DFT results

compound  space group  system  functional  remark  result
SrZr4(PO4)6  R-3  Li on Sr's site  r2SCAN with HSE06 band edges  further charges may be stable  unpaired electron number in the q = 0 state 1; unpaired electron number in the q = -1 state 0.00
La$_{2}$Hf$_{2}$O$_{5}$Te$_{2}$  I4/mmm  -  HSE  -  calculated 1L band gap 2.48 eV